crystal  space group  system  method  result  measured
orthorhombic perovskite CdSnO3  -  -  HSE06  cell parameter a 5.585 Å; lattice parameter b 7.902 Å; c 5.469 Å  a = 7.8 Å (distorted perovskite, pseudocubic cell, on the paper's own axes)
Mg4Bi3  No. 220  silver substituting for magnesium, 12.5% Ag  r²SCAN  cell parameter a 8.971 Å; mean dopant–neighbour distance over the 9 closest atoms 3.139 Å; volume change per atom -0.706 %  -
YCu2Si2  No. 139  -  r²SCAN  cell parameter a 3.961 Å; c 9.928 Å; density ρ 5.803 g cm⁻³; mean nearest-neighbour (NN) spacing 2.496 Å; min. internuclear distance 2.348 Å  -
SrCa2YSe4  P2/m  -  r²SCAN  cell parameter a 7.282 Å; lattice parameter b 4.194 Å; c 7.326 Å  -